Simulation summary

| Crystal | Symmetry | Functional | Remark | Sc2Pb–Mn2Pb mixing energy (P63/mmc endmembers as reference) [meV/atom] |
|---|---|---|---|---|
| MnPb2Sc3 | P-3m1, #164 | hybrid DFT (HSE06) | doubtful: the cell and its end members may not have kept one structure | -83.87 |